Computed values

1. SrMg2Al9 [R-3m]: DFT-r2SCAN mean Bader basin volume (Sr) 18.6 Å³, mean Bader basin volume (Mg) 7.6 Å³, mean Bader basin volume (Al) 22.2 Å³
2. Hf3Zn2Ga2 [Immm]: DFT-r2SCAN plasma frequency 4.49 eV, rms Fermi velocity 5.17 ×10⁵ m/s, resistivity times mean free path 13.7 ×10⁻¹⁶ Ω m², lowest plasma frequency 2.87 eV, highest plasma frequency 6.33 eV, resistivity times mean free path along best axis 7.50 ×10⁻¹⁶ Ω m²
3. Sc2OsPt [Fm-3m]: DFT-r2SCAN states at the Fermi level 0.21 per eV per atom
4. Cu2S2O7 [C2/c]: r2SCAN with spin–orbit coupling r2SCAN gap with the coupling 2.22 eV
5. InCr3Se3 [P63/m]: DFT-r2SCAN mean spins with what they induce (Cr) 3.53 μB
6. Cs2AgI [Cmcm]: r2SCAN+rVV10 plasma frequency 0.48 eV, rms Fermi velocity 2.02 ×10⁵ m/s, resistivity times mean free path 487 ×10⁻¹⁶ Ω m², lowest plasma frequency 0.12 eV, highest plasma frequency 0.61 eV, resistivity times mean free path along best axis 310 ×10⁻¹⁶ Ω m²
7. Sc2Au2Zn [P4/mbm]: DFT-r2SCAN nearest neighbours (Sc–Au) 2.73 Å, nearest neighbours (Au–Zn) 2.89 Å
8. C6H6ClCuNO3 [P-1]: r2SCAN+rVV10 electron mass (along a) 16 m_e
9. Y2Sc3 [I4/mmm]: DFT-r2SCAN unscreened plasma energy of free electrons 2.05 eV, least unscreened plasma energy over polarisations 1.48 eV, lowest plasmon 12.35 eV, plasmonic quality −ε1/ε2 at 633 nm 0.33, sunlight absorbed by an opaque piece 45 %, daylight through a 10 nm film 36 %
10. Eu2Pt3Si5 [Ibam], 151Eu Mössbauer spectrum: DFT-r2SCAN isomer shift against EuF3 (Eu) -8.2 mm/s, quadrupole coupling (Eu) 7.55 mm/s, field gradient Vzz (Eu) 6.01 ×10²¹ V/m², field gradient's asymmetry (Eu) 0.97
11. Mg2RhIn3 [Pmma]: DFT-r2SCAN mean Bader charge (Mg) 1.51 e, mean Bader charge (Rh) -1.72 e, mean Bader charge (In) -0.43 e
12. Mn(SeO4)2 [C2/m]: r2SCAN+rVV10 mean spins with what they induce (Mn) 3 μB
13. CoRhPt [C2/m]: DFT-HSE06 computed band gap 0.00 eV
14. MgMn2O4 [Cc]: r2SCAN+U elastic constant (C11) 256 GPa, elastic constant (C12) 118 GPa, elastic constant (C13) 103 GPa, elastic constant (C22) 273 GPa, elastic constant (C23) 110 GPa, elastic constant (C33) 287 GPa
15. AgIrO4 [P-1]: DFT-r2SCAN resistivity times mean free path along worst axis 153 ×10⁻¹⁶ Ω m²
16. Cs4PdP2S8 [P-1]: DFT-HSE06 computed least direct gap 3.00 eV, computed band gap with spin-orbit coupling 2.87 eV
17. Ge2O3 [R-3]: DFT-HSE06 computed band gap 3.89 eV
18. SrIrPdGaSn [P4/nmm], 119Sn Mössbauer spectrum: DFT-r2SCAN isomer shift against CaSnO3 or SnO2 (Sn) 1.60 mm/s, quadrupole splitting (Sn) 0.10 mm/s, field gradient Vzz (Sn) -1.24 ×10²¹ V/m², field gradient's asymmetry (Sn) 0.00
19. AgAu2F8 [P-1]: r2SCAN+rVV10 nearest neighbours (Au–F) 1.91 Å, nearest neighbours (Ag–F) 2.09 Å
20. PuI2Cl6 [C2/c]: r2SCAN+rVV10 energy above hull 82 meV/atom, cohesive energy 2.83 eV/atom, density 3.86 g/cm³, formation energy with spin-orbit coupling -1.244 eV/atom
21. Rb2U3O8(IO3)4 [P-1]: DFT-HSE06 computed band gap 4.05 eV
22. C15H9Br3N2O2 [P1]: r2SCAN+rVV10 volume 12.2 Å³/atom
23. Li2AgZrF8 [I-4]: DFT-r2SCAN magnetisation 0.085 T
24. NbPd4In [C2/m]: DFT-r2SCAN interband ε2 (0.5 eV) 67, interband ε2 (0.75 eV) 44, interband ε2 (1 eV) 33, interband ε2 (1.25 eV) 26, interband ε2 (1.5 eV) 23, interband ε2 (2 eV) 25